Calculated properties

When hexagonal Pd-In compound PdIn (P6₃/mmc, No. 194) is calculated with HSEsol+SOC (remark: without LO-TO splitting), the highest phonon wavenumber at q = 0 (without LO–TO splitting) is 195 1/cm. When cubic CuBC₄N₄ (P4̄3m, No. 215) ((111)-plane biaxial strain: +2.4%) is calculated with GGA-PBEsol (remark: without LO-TO splitting), the highest phonon wavenumber at q = 0 (without LO–TO splitting) is 2256 1/cm. We ran PET-OMAD-S (machine-learned potential) on orthorhombic BeSnPAs (I2₁2₁2₁, No. 24) (remark: without LO-TO splitting) and found that its highest phonon wavenumber at q = 0 (without LO–TO splitting) is 562 1/cm. When rhombohedral W-Ti compound WTi₅ (R32, No. 155) (lattice parameters set to WAl₅ values) is calculated with MACE-MPA-0 (machine-learned potential) (remark: without LO-TO splitting), the highest phonon wavenumber at q = 0 (without LO–TO splitting) is 306 1/cm. We ran GGA-PBEsol on CaCdGe (P4/nmm) (on the lattice of CaMgGe) (remark: without LO-TO splitting) and found that its highest phonon wavenumber at q = 0 (without LO–TO splitting) is 185 1/cm. When Co4Ni5 (I4/mmm) is calculated with EAM (force field) (remark: without LO-TO splitting), the highest phonon wavenumber at q = 0 (without LO–TO splitting) is 274 1/cm. We ran GGA-PBEsol on tetragonal ordered ZnS₀.₅Se₀.₅ (P4̄m2, No. 115) (remark: without LO-TO splitting) and found that its highest phonon wavenumber at q = 0 (without LO–TO splitting) is 286 1/cm. When hexagonal zinc oxide ZnO (P6₃mc, No. 186) is calculated with GGA-PBEsol (remark: without LO-TO splitting), the highest phonon wavenumber at q = 0 (without LO–TO splitting) is 542 1/cm. When tetragonal Cd₂SnSiAs₄ (I4̄2m, No. 121) is calculated with HSE06 (remark: without LO-TO splitting), the highest phonon wavenumber at q = 0 (without LO–TO splitting) is 399 1/cm. We ran MACE-MPA-0 (machine-learned potential) on InCrO2 (R-3m) (+0.5% biaxial strain in the (11-20) plane) (remark: without LO-TO splitting) and found that its highest phonon wavenumber at q = 0 (without LO–TO splitting) is 565 1/cm. When orthorhombic Zr-Nb-Co compound Zr₂NbCo₂ (Immm, No. 71) ((001)-plane biaxial strain: +3.6%) is calculated with MACE-MPA-0 (machine-learned potential) (remark: without LO-TO splitting), the highest phonon wavenumber at q = 0 (without LO–TO splitting) is 203 1/cm. When orthorhombic beryllium zinc selenide BeZnSe₂ (Pna2₁, No. 33) (under 1.5 GPa) is calculated with GGA-PBEsol (remark: without LO-TO splitting), the highest phonon wavenumber at q = 0 (without LO–TO splitting) is 532 1/cm. When tetragonal W-Al compound W₃Al₄ (I4/mmm, No. 139) is calculated with GGA-PBEsol (remark: without LO-TO splitting), the highest phonon wavenumber at q = 0 (without LO–TO splitting) is 349 1/cm. When triclinic AsCl₂Br (P1, No. 1) (under 2 GPa) is calculated with r2SCAN+D3(BJ) (remark: without LO-TO splitting), the highest phonon wavenumber at q = 0 (without LO–TO splitting) is 349 1/cm. When tetragonal strontium gallium phosphide SrGaP (P4/nmm, No. 129) is calculated with MACE-MPA-0 (machine-learned potential) (remark: without LO-TO splitting), the highest phonon wavenumber at q = 0 (without LO–TO splitting) is 351 1/cm. We ran GGA-PBEsol on trigonal Nb-Ta-Mo compound Nb₄Ta₃Mo₂ (P3̄m1, No. 164) (remark: without LO-TO splitting) and found that its highest phonon wavenumber at q = 0 (without LO–TO splitting) is 220 1/cm. We ran r²SCAN on rhombohedral ordered Sn₀.₆Ge₀.₂Si₀.₂ (R3m, No. 160) (+5.4% [11̄00]/[0001] shear strain) (remark: without LO-TO splitting) and found that its highest phonon wavenumber at q = 0 (without LO–TO splitting) is 359 1/cm. We ran rVV10 on trigonal InGa₃Te₂S₂ (P3m1, No. 156) (+2.25% [11̄00]/[112̄0] shear strain) (remark: without LO-TO splitting) and found that its highest phonon wavenumber at q = 0 (without LO–TO splitting) is 275 1/cm. We ran SOGGA11 on orthorhombic In₃GaPAs₃ (Amm2, No. 38) (remark: without LO-TO splitting) and found that its highest phonon wavenumber at q = 0 (without LO–TO splitting) is 290 1/cm. We ran r2SCAN+D3(BJ) on trigonal ordered ZrS₀.₂₅Se₁.₇₅ (P3m1, No. 156) (remark: without LO-TO splitting) and found that its highest phonon wavenumber at q = 0 (without LO–TO splitting) is 316 1/cm. We ran GGA-PBEsol on monoclinic radium sulfide RaS₂ (C2/c, No. 15) ((001)-plane biaxial strain: -1.6%) (remark: without LO-TO splitting) and found that its highest phonon wavenumber at q = 0 (without LO–TO splitting) is 455 1/cm. When rhombohedral magnesium cadmium mercury telluride Mg₂Cd₂HgTe₅ (R3m, No. 160) ((0001)-plane biaxial strain: -1.2%) is calculated with r²SCAN (remark: without LO-TO splitting), the highest phonon wavenumber at q = 0 (without LO–TO splitting) is 277 1/cm. When rhombohedral lanthanum scandium oxide LaScO₂ (R3̄m, No. 166) is calculated with SevenNet-l3i5 (machine-learned potential) (remark: without LO-TO splitting), the highest phonon wavenumber at q = 0 (without LO–TO splitting) is 562 1/cm. We ran GGA-PBEsol on orthorhombic scandium gallium aluminum nitride ScGaAl₂N₄ (Cmmm, No. 65) (remark: without LO-TO splitting) and found that its highest phonon wavenumber at q = 0 (without LO–TO splitting) is 734 1/cm.